First-principles data

| Formula | Symmetry | Theory | Remark | net spin moment [μB/atom] |
|---|---|---|---|---|
| Cu2Fe2WS5 | P1 | r2SCAN+rVV10 | - | 0.2 |
| cubic Ga₂Sc₆N | Fm3̄m | r2SCAN | the magnetic order is undecided | 0.1 |
| orthorhombic TaSc₂MgS₆ | Imm2 | r2SCAN+rVV10 | - | 0.0 |
| tetragonal ordered BeSe₀.₅S₀.₅ | I4̄2d | r2SCAN | - | 0.0 |